When AlAs (F-43m) is measured, the shear modulus is 42.4 GPa and the Young's modulus is 116 GPa. DFT (r2SCAN) predicts that aluminum arsenide [#61] has a shear modulus μ of 39 GPa and an elastic modulus (E) of 99 GPa.